Calculated properties

SrPdZnGe2 in I-4m2
functional: MACE-MPA-0 (machine-learned potential)
volume: 20.2 Å³ per atom